Simulation summary

At the AMSET without the carriers' screening of phonons (r2SCAN's bands fitted to HSE06's, with spin-orbit coupling) level, Cu2ZnSiSe2S2 (space group P1) (temperature: 300, bands: hse06, carriers: holes, doping: 19) shows an AMSET hole drift mobility at T = 300 K of 72 cm²/(V s), a hole drift mobility along the second-best axis at T = 300 K from AMSET of 46 cm²/(V s), a POP share of the total hole scattering rate at 300 K (pure crystal) of 95 %, an inverse hole lifetime due to polar phonons in the impurity-free crystal at 300 K of 33.0 per ps, a hole mobility at p = 10¹⁹ cm⁻³ and 300 K (AMSET) of 33 cm²/(V s) and a hole conductivity σ_p from AMSET (10¹⁹ holes/cm³, 300 K) of 53 S/cm.
According to DFT-r2SCAN, Sr₃CoN₃ (space group #176) has a formation energy per atom of -0.70 eV/atom.